DFT results

Compound  Space group  System  Theory  Remark  Result
elementary step HCOOH* → HCOO* + H* on Ru(10-15) precovered with 1.8 cyclopentadienyl groups per nm²  -  1.69 nm² cell  r2SCAN+rVV10//rev-vdW-DF2  the same calculation in rev-vdW-DF2 missed its lab check on clean surfaces' barriers; any barrier to entering the layer is left out  apparent activation energy relative to the gas-phase reactant -1.03 eV
amorphous In-Ga oxide (In:Ga = 1:1)  -  O atom (bonded to 2 In and 2 Ga; 2.54 Å from the defect) at an O vacancy holding one H (charge +1; as H on metal; the missing O was bonded to 1 In and 2 Ga; nearest metals Ga at 1.9 Å, In at 2.2 Å, Ga at 2.4 Å, Ga at 2.9 Å and Ga at 3.5 Å)  HSE06 on r2SCAN geometries  such values missed their lab check; a learned potential made the glass  ¹⁷O quadrupole coupling constant (C_Q) 3.02 MHz
hexagonal germanium dioxide  -  complex formed by Hf on the Ge site and Si on the Ge site, charge 0, C1 symmetry, local vibrational mode: the 3rd highest of 9, mainly a stretch of O-Si  PBEsol at r2SCAN's lattice  its lab check passed, but had no case like this; may lie within the host's longitudinal optical band  harmonic frequency ω 983 cm-1
N vacancy with added Cl near the Al2O3/Al0.25Ga0.75N(0001) interface  -  1.5 Å into the Al0.25Ga0.75N from interface 1, the Ga face, (0001), of Al0.25Ga0.75N against Al2O3  DFT-HSE06  one site in one model; this method missed its lab check  a_iso (69Ga, atom with the most spin, q = +1) 4321.0 MHz
cubic ScAl  Pm-3m, No. 221  vacancy-assisted Os migration, on Al's site, paired with a vacancy of Al  DFT-r2SCAN  not checked against measurements; activation energies built on it missed their lab check  migration barrier in all three dimensions 3.02 eV; highest transition-state energy among the impurity hops, referenced to the ground-state impurity–vacancy complex 3.02 eV
CH3CHCH2 adsorbed on Sc/Si-terminated ScSi(010) (axes c < a < b)  -  -  r2SCAN+rVV10//rev-vdW-DF2  the same calculation in rev-vdW-DF2 missed its lab check  ΔE_ads (negative for stable adsorption) -0.90 eV; ΔE_f [CH4(g)/H2(g) reference] 2.27 eV
cubic cobalt disilicide  Fm-3m, No. 225  fluorite-type structure, in shear on (111) along [1-10], other stresses relaxed  DFT-r2SCAN  this method missed its lab check; in r2SCAN an instability sets in before the peak  theoretical shear strength at the first true-stress peak 21.5 GPa; ratio of ideal shear strength to shear modulus 0.346
HZO  Pc, No. 7  complex formed by Ta on the Hf site and an O monovacancy, an ordered alloy, in its lowest form at each charge  DD-r2SCAN  the supercell may bias an open shell's anisotropy; not checked against measurements  lowest principal value of the force dipole tensor at defect charge q = 0 (positive when it dilates the crystal) -7.5 eV; intermediate eigenvalue of the elastic dipole tensor in charge state 0 (positive for lattice expansion) -4.2 eV; elastic dipole tensor, max. principal value (q = 0, > 0 for expansion) -2.9 eV
cubic MgZn7Se8  F-43m, No. 216  P at an interstitial site, an ordered alloy  DFT-HSE06  the guest may have taken a host atom's site  nearest-neighbour P–Se distance, charge state +3 2.27 Å
cyclo[CH(SiI)CHCHCHCH] adsorbed on Mo/Si-terminated tetragonal MoSi2(110)  -  -  optB88-vdW//rev-vdW-DF2  the same calculation in rev-vdW-DF2 missed its lab check; some starts fell apart, so it may be short-lived  energy of formation from HI(g), SiH4(g), CH4(g) and H2(g) 2.77 eV
reaction Cu(dmap)2* → Cu(CH3N(CH2)CH2CH(CH3)O)(dmap)* + H* on Al/Cu-terminated θ-CuAl2(101)  -  dmap: 1-dimethylamino-2-propoxide  harmonic transition-state theory on optB88-vdW//rev-vdW-DF2  the same calculation in rev-vdW-DF2 missed its lab check on barriers; it probably has a faster way to split  log10 of the reactive sticking probability at 300 °C 0.0
gas-phase oxidative addition Cu(hfac) + CH3CH2I → Cu(C2H5)(hfac)I  -  hfac: hexafluoroacetylacetonate  transition-state theory with Eckart tunneling on PW6B95-D3(BJ)//ωB97X-D3(BJ)  the same calculation in ωB97M-V missed its lab check on rates; overstated, as the saddle lies below the reactants; may be far slower at low pressure; backside and radical paths weren't searched  log10 of the bimolecular rate constant in cm³/(molecule·s) at 100 °C (high-pressure limit) -9.9; log10 of the bimolecular rate constant in cm³/(molecule·s) at 200 °C (high-pressure limit) -10.7; log10 of the bimolecular rate constant in cm³/(molecule·s) at 300 °C (high-pressure limit) -11.5; log10 of the bimolecular rate constant in cm³/(molecule·s) at 400 °C (high-pressure limit) -12.0
clean InP(110)  -  reaction H2O(g) → OH* + H* (dissociative adsorption; OH goes to the In atom and H to the P atom) at two bonded surface atoms (bare In and bare P), 1.47 nm² cell  HSE06-D3(BJ)//r2SCAN+rVV10  not checked against measurements  reactant adsorption energy (negative if bound) -0.92 eV; energy of reaction from isolated reactants to product 0.62 eV; reaction energy from separated reactants to product at the most stable site found -0.39 eV
clean Pd(111)  -  C atom (bonded to 3 H and C; one of 2 alike) of intact adsorbed acetylacetone (enol), coverage 0.95 per nm²  r2SCAN on r2SCAN+rVV10 geometries  -  ground-state QTAIM charge of C -0.02 e; QTAIM charge of C in the presence of the core hole, including the hole's charge -1.12 e; Bader electrons gained by the adsorbate upon core-hole creation (overestimates the charge transfer) 0.56; highest minus lowest initial-state C 1s core-level shift (CLS) among like atoms 0.19 eV
V_O defect in the interface region of a-La2O3 on a-SiO2  -  1.2 Å into the amorphous SiO2 from interface 1, total charge 0, reaction: Si-Si + a free H atom → Si• + H-Si, or a bridge of H  RPBE + transition-state theory with a kT/h prefactor  one path at one site in one model; may include a change elsewhere in the stack; not checked against measurements  log10 k_r (s⁻¹, ZPE-corrected, T = 125 °C) 1.5; log10 k_r (s⁻¹, ZPE-corrected, T = 400 °C) 6.4
aqueous reaction SiF3(CH=CH2) + HF → CH2(=CH2) + SiF4  -  undissociated molecules at 1 mol/L in pure water, no explicit solvent  r2SCAN-D4/SMD//B3LYP-D4  checked against only a few measurements; the continuum hydrates HF too weakly  ΔG at 25 °C -109.7 kJ/mol
*CH3NH → *CH3N + *H over Pt(111)  -  -  harmonic transition-state theory on r2SCAN+rVV10//rev-vdW-DF2  the same calculation in rev-vdW-DF2 missed its lab check on barriers  log10 of the forward rate coefficient in s⁻¹ at 200 °C 3.6; log10 of the forward rate coefficient in s⁻¹ at 300 °C 5.3; log10 of the forward rate coefficient in s⁻¹ at 400 °C 6.5; 300 °C reverse rate constant per site at unit coverages, log10(k/s⁻¹) 0.1
near-interface Ga dangling bond (three N neighbours) with an extra H, Si3N4 on GaN(1-100)  -  0.6 Å into the GaN from interface 1  DFT-r2SCAN  one site in one model; shallow levels aren't counted; a lower structure may be missing; the carrier is trapped on other atoms nearby  charge state with minimum formation energy at the GaN VBM 1 e; q(E_F = E_CBM), GaN 0.00 e
cubic tungsten  Im-3m, No. 229  Mg solute substituting for W at the 71° mixed dislocation with Burgers vector 1/2⟨111⟩, Burgers vector 1/2⟨111⟩, line along ⟨111⟩, glide plane (110), one defect per 8.2 Å of line  RPBE on PBEsol geometries  the same calculation in r2SCAN missed its lab check  binding energy to the dislocation (positive = attractive) 0.62 eV
amorphous InGaZnO4 of low density (5.53 g/cm³)  -  O atom (of a hydroxyl; neighbours In at 2.09 Å (which has 5 O), In at 2.18 Å (5 O); H at 0.968 Å; 0.97 Å from the defect) at interstitial H (charge +1; as a hydroxyl; nearest metals In at 2.5 Å, In at 2.6 Å, Ga at 2.9 Å, In at 3.2 Å and In at 3.5 Å)  LAK with a full core hole on r2SCAN geometries  such values missed their lab check; a learned potential made the glass  O K-edge absorption onset shift relative to the same atom without the defect 2.66 eV; E_centroid(with defect) − E_centroid(without defect) for the same atom's O K-edge absorption 0.98 eV
amorphous SiOCN with 11 at.% H (Si40O40N18C10H14 model)  -  reaction Si-C + H2S → Si-SH + H-C of one molecule with one Si-C bond, at one 2.03 Å bond picked for a low transition state, with the attacked Si bonded to 1 O, 1 N and 2 C, and the leaving C to 4 Si at angles of 99°, 115° and 116° to the bond  r2SCAN+rVV10  the glass is a bond-switching model  zero-point contribution to the precursor-state energy (referenced to the gas-phase molecule and pristine glass) 0.05 eV; reaction-energy zero-point correction ΔZPE (free gas and pristine glass as reference) 0.17 eV
Nb_3 cluster on monolayer MoSe2  -  lowest form found, unreacted with the surface  r2SCAN+rVV10  this method missed its lab check  energy gain per atom on clustering of isolated adatoms (positive if clustering is favourable) 1.53 eV; ΔE per atom relative to bulk metal 3.06 eV; average binding energy per atom of the supported cluster, free-atom reference (positive = bound) 3.70 eV
a-InGaO (In:Ga = 1:5)  -  O atom (bonded to 1 In and 2 Ga; 2.81 Å from the defect) at an O vacancy holding one H (charge -1; as H on metal; the missing O was bonded to 3 Ga; nearest metals Ga at 1.8 Å, Ga at 1.8 Å, Ga at 2.0 Å, Ga at 3.3 Å and Ga at 3.6 Å)  LAK on r2SCAN geometries  such values missed their lab check; a learned potential made the glass; metals trap two of the electrons, and in HSE06 such forms are almost never as stable as charge +1  ¹⁷O quadrupole coupling constant (C_Q) 4.71 MHz
diamond-cubic germanium  Fd-3m, No. 227  substitutional Au, at the measured lattice, charge -2, spin 1/2, about Cs symmetry  DFT-HSE06  sensitive to the k-mesh  total gold spin population 0.17 electrons; total germanium spin population 0.82 electrons
breakup of surface-bound HCOOH into adsorbed HCO and OH fragments on the (110) face of molybdenum already carrying 7.1 CO per square nanometer  -  1.12 nm² cell  r2SCAN+rVV10//rev-vdW-DF2  the same calculation in rev-vdW-DF2 missed its lab check on clean surfaces' barriers  E_TS − E_IS, with the adsorbed reactant as initial state 0.57 eV; ΔE_a,app (covered − clean), with gas-phase reference states 0.50 eV
α-cristobalite SiO2(101) with 2.4 OSiMe3 and 2.4 OH per nm²  -  C atom (in a molecule with no bond to the surface; bonded to 3 H and N; one of 4 alike) of intact adsorbed W(NtBu)2(NMe2)2, coverage 0.61 per nm²  PBEsol ΔSCF on r2SCAN+rVV10 geometries  not checked against measurements; one of several forms of this termination  core-level C 1s binding-energy shift relative to C bonded to 3 H and N in gaseous W(NtBu)2(NMe2)2 -0.94 eV
cubic gallium arsenide  -  complex formed by Se on the As site and H at an interstitial site, charge 0, C3v symmetry, local vibrational mode: the highest of 2, mainly a stretch of Ga-H  RPBE at r2SCAN's lattice  -  harmonic frequency calculated in the 64-atom host supercell with one k-point 1607 cm-1
amorphous In-Ga-Zn-O (In:Ga:Zn = 3:1:1)  -  O atom (bonded to 3 In and 1 Ga at 1.98 to 2.47 Å), defect-free, quenched sample 7  HSE06 on r2SCAN geometries  such values missed their lab check; a learned potential made the glass; the sign means little, as η is near 1  ¹⁷O quadrupole coupling constant (C_Q) 2.17 MHz
4H-silicon carbide  -  complex formed by B on the Si site and Cl on the C site, 4H polytype, charge -1, C1 symmetry  PBEsol at r2SCAN's lattice  -  interatomic distance d_B–C from the defect B, averaged over 3 adjacent C atoms 1.641 Å
cubic zinc telluride  -  Sn on the Zn site, neutral, Sn relaxed off the site, like an interstitial beside a vacancy  DFT-r2SCAN  -  Sn–Te distance for the 3 nearest Te atoms among the neighbors of Sn and of its initial site 2.91 Å; Sn–Te stretching force constant for the 3 nearest Te atoms among the neighbors of Sn and of its initial site 4.2 eV/Å²; Sn–Zn distance for the 3 nearest Zn atoms among the neighbors of Sn and of its initial site 3.21 Å; Sn–Zn stretching force constant for the 3 nearest Zn atoms among the neighbors of Sn and of its initial site 1.0 eV/Å²; 4th shortest Sn···Te contact distance among Te atoms adjacent to Sn or to its initial position 4.16 Å; longitudinal spring constant between tin and its 4th nearest tellurium atom among the neighbors of its relaxed and initial positions -0.1 eV/Å²
a-InGaO (In:Ga = 1:2)  -  Ga atom (bonded to 4 O; 2.79 Å from the defect) at an O vacancy holding two H (charge +2; as one H on metal and a hydroxyl; the missing O was bonded to 3 Ga; nearest metals Ga at 1.8 Å, Ga at 2.3 Å, Ga at 2.7 Å, Ga at 3.0 Å and Ga at 3.0 Å)  HSE06 on r2SCAN geometries  such values missed their lab check; a learned potential made the glass  C_Q(⁷¹Ga) -20.5 MHz
tetragonal hafnium silicate  I4_1/amd, No. 141  complex formed by Al on the Si site and H at an interstitial site, charge -1, spin 1/2, about C1 symmetry, nucleus: Si with 4 O at 1.63 to 1.64 Å, 1.95 Å from the atom with the most spin  DD-PBE0 on HSE06 geometries  this charge is never the stable one; the isotropic part lacks core polarization  ²⁹Si isotropic hyperfine coupling constant 25.7 MHz; silicon-29 dipolar hyperfine coupling constant (A∥ − A_iso)/2 -1.58 MHz